1. tetragonal Fr2I4Sn(100) surface [No. 139], 9.2 Å thick layer: DFT-PBEsol γ_surf 0.08 J/m^2
2. TaNbO5 [P2/m], Cl substituting for O (site 4 of 6), 1 in 20: MS1 total spin magnetic moment of the cell 1 Bohr magnetons, max. atomic spin moment ms 0.375 Bohr magnetons
3. monoclinic Al3As4Ga [No. 8], neutral Al_As (site 1 of 8), 32-atom host supercell: DFT-r2SCAN (remark: doubtful) calculated width of the largest electronic gap close to EF 0.593 eV; vs experiment: undoped Ga0.25Al0.75As (alloy, F-43m): band gap = 2.0 eV (300 K, indirect, Schottky barrier photoresponse)
4. beta-Hf: PBEsol+SOC DOS near EF (about ±0.4 eV) 1.930 states/eV per atom
5. tetragonal AlPd3 [No. 140], Sn_Al, 1/8 substitution: DFT-HSE06 DOS near EF (about ±0.4 eV) 0.322 states/eV per atom
6. tetragonal Nb2Ru3Y(110) surface [No. 123], 6.7 Å thick layer: DFT-r2SCAN γ_surf 2.01 J/m^2
7. rock-salt CdO, Er_Cd, 1/16 substitution: HSE12s total spin magnetic moment of the cell 3.006 Bohr magnetons, max. atomic spin moment ms 3.045 Bohr magnetons
8. tetragonal Co4PdSe8 [No. 119], neutral V_Co, 26-atom host supercell: DFT-HSE06 DOS near EF (about ±0.4 eV) 0.330 states/eV per atom
9. BGO (Bi4Ge3O12), Mg_Ge, 1/6 substitution: DD-r2SCANH calculated width of the largest electronic gap close to EF 4.158 eV, calculated occupied-unoccupied gap 1.140 eV, total spin magnetic moment of the cell 2 Bohr magnetons, max. atomic spin moment ms 0.178 Bohr magnetons; vs experiment: undoped Bi4Ge3O12 (eulytite, I-43d): band gap = 4.1 eV (298 K, approximate value)
10. orthorhombic N2OTi2(010) surface [No. 36], 12.0 Å thick layer: SevenNet-l3i5 (machine-learned potential) γ_surf 1.09 J/m^2
11. orthorhombic CuPd2Zr [No. 59], Hf_Zr, 1/8 substitution: DFT-HSE06 substitution energy -0.04 eV
12. h-BN, ultrathin sheet, 3 ML: rev-vdW-DF2 energy of cleavage 0.38 J/m^2
13. monoclinic CdSe4Zn [No. 14]: DFT-PBEsol average bond length from Cd to its 6 closest atoms 2.788 Å, average bond length from Zn to its 6 closest atoms 2.626 Å
14. trigonal CaCu2P2Sr [No. 164]: optPBE-vdW DOS near EF (about ±0.4 eV) 0.174 states/eV per atom
15. KNa2YI6 [R3], neutral H interstitial, 30-atom cell: DFT-r2SCAN maximum host-atom displacement 0.331 Å
16. trigonal Pt3Se8Ta [No. 164]: optB88-vdW DOS near EF (about ±0.4 eV) 0.255 states/eV per atom
17. AsYZr, (100) thin film, around 8 Å in thickness, indices relative to the ordered structure's axes: HISS calculated energy gap 0.00 eV
18. K2PdS2 [Pbam], (100) surface, 13.6 Å film: EV93 IP 3.25 eV
19. tetragonal MoW8 [No. 139], neutral N_i, supercell size: 27 atoms, chemical potential limit: W-rich: DFT-r2SCAN (remark: doubtful) formation energy 1.43 eV
20. cubic TiZn4Zr [No. 216]: DFT-HSE06 DOS near EF (about ±0.4 eV) 0.313 states/eV per atom, spin polarization P close to the Fermi level 1.73 %, max. atomic spin moment ms 1.631 Bohr magnetons
21. tetragonal BaGaPt(100) surface [No. 129], 11.6 Å thick layer: SevenNet-l3i5 (machine-learned potential) γ_surf 0.53 J/m^2
22. Zr2O [P312]: r2SCAN+D3(BJ) DOS near EF (about ±0.4 eV) 0.402 states/eV per atom
23. hexagonal AsPSc2 [No. 194]: DFT-r2SCAN a-axis lattice constant 3.809 Å, c 12.73 Å, density 4.065 g/cm3, average nearest-neighbour interatomic distance 2.691 Å, shortest interatomic contact 2.666 Å
24. MgZnSn3O8 [Cm], neutral Sn vacancy (site 1 of 2), 26-atom cell: PBE0 calculated width of the largest electronic gap close to EF 2.718 eV, calculated occupied-unoccupied gap 2.718 eV, total spin magnetic moment of the cell 4 Bohr magnetons, max. atomic spin moment ms 0.852 Bohr magnetons
25. rhombohedral CaF2Sr(10-10) surface [No. 166], 11.8 Å thick layer: DFT-HSE06 WF 2.69 eV
26. tetragonal FePt2 [No. 139]: DFT-HSE06 DOS near EF (about ±0.2 eV) 0.403 states/eV per atom, spin polarization P close to the Fermi level -35.97 %, max. atomic spin moment ms 3.533 Bohr magnetons
27. monoclinic AlCd11Fe2 [No. 8]: WC (remark: doubtful: it includes the strain energy of another functional's geometry) energy of mixing ΔE_mix (reference states: FeAl6 and FeCd6, both in space group Cmcm) 9.842 meV atom⁻¹
28. tetragonal Ag2GeMnS4 [No. 82], neutral Cu_i, relative to the pure elements, supercell of 32 atoms: WC (remark: doubtful: it includes the strain energy of another functional's geometry) formation energy 1.05 eV
29. orthorhombic C3Ti3V [No. 63]: PET-MAD-S 1.6 (machine-learned potential) VRH shear modulus G 119.4 GPa, polycrystalline Young's modulus (Hill) 291.9 GPa, Poisson's ratio νH in the Hill approximation 0.222, polycrystalline longitudinal elastic wave velocity vl 8.252 km/s, polycrystalline shear wave velocity 4.932 km/s, θD from the mean sound velocity 727.5 K
30. tetragonal Hf5Zn(110) surface [No. 123], 6.7 Å thick layer: DFT (LDA) DOS near EF (about ±0.2 eV) 1.383 states/eV per atom
31. NaYTl2Cl6 [R-3], (11-20) surface, 11.3 Å film: DFT-PBEsol IP 6.76 eV
32. monoclinic La3Pt2Si4 [No. 12], neutral V_Pt, 27-atom host supercell: DFT-PBEsol DOS near EF (about ±0.4 eV) 0.625 states/eV per atom